Calculated properties

We ran RPBE on rescaled rev-vdW-DF2 geometries on a single Ni-for-Si substitution 3.0 Å under the mixed Co–Si termination of CoSi(100) (remark: the same calculation in rev-vdW-DF2 missed its lab check on pure metals) and found that its energy of the impurity at this site relative to the same kind of site 4.4 Å deep (negative means more stable here) is -0.01 eV.